bare m-HfO₂(001) surface, surface Hf atom (bonded to 6 O; 0.9 Å below the adsorbate-free surface's top heavy atom) beside reacted MeOH (split into CH3O (on Hf) and H (on O)), surface coverage 0.95 nm⁻²; r2SCAN+rVV10 (remark: the surface is metastable, as it has a lower form; other products may be lower); shortest Hf–O bond: 2.04 Å; largest bond length d(Hf–O): 2.22 Å